Simulation summary

## Mg3Zn3GeSe8 (C2/m)
DFT (PBEsol) results
remark: without LO-TO splitting
highest optical phonon frequency at Γ: 296 1/cm

## Mg4IrPtSi2 (P-6m2)
r2SCAN meta-GGA results
atomic volume: 17 Å^3/atom